Calculated properties

Task: estimate the LC-ωPBE result for an N dangling bond (backed by three Si) near the interface of Si3N4 on Si(111) (5.2 Å into the amorphous Si3N4 from interface 1, total charge 0, reaction: N• + H2 → N-H + H) (remark: one path at one site in one model; not checked against measurements).
Answer: energy of the transition state relative to the neutral passivated site alone and a free H atom 0.78 eV and energy of the final state relative to the neutral passivated site alone and a free H atom 0.22 eV